{"compound": "Mg3HgS3Te", "space_group": "Pmm2", "method": "PBEsol+D3(BJ)", "remark": "doubtful: it includes the strain energy of another functional's geometry", "formation energy [eV per atom]": -1.0}